Simulation summary

Compound, Space group, System, Functional, Surface energy [J/m2]
AlVO4, C2221, "(100) slab, Al-terminated, with 2 O beneath", r2SCAN, 1.15